2H-AlN, Na-on-Al substitution, total magnetic moment 2 μB for q = 0 and 1 μB for q = -1, metastable configuration at q = -1; HSE06 (remark: the carrier changes its orbital on the way; such barriers missed their lab check, and real ones can be far lower); non-radiative hole-capture barrier by Marcus theory, starting from charge state -1 0.22 eV